Cs₂RbTlPd₂S₄ [Cm] was studied in HSEsol, where its conduction-band effective mass equals 1.17 mₑ.
Within PBEsol+SOC, FeCd₂Ag [P4/mmm] is found to have a DOS within ~0.2 eV of E_F of 0.603 states/eV per atom, a largest on-site spin moment of 2.538 μB and a maximum absolute m_orb over all atomic sites of 0.082 μB.
LiIrSe₂ [R-3m] (+3% biaxial strain in the (11-20) plane) was studied in PBEsol, where its mean atomic volume equals 19 A^3/atom.
Within HSE06, La2S2HF [P-6m2] is found to have a calculated energy gap of 2.9 eV.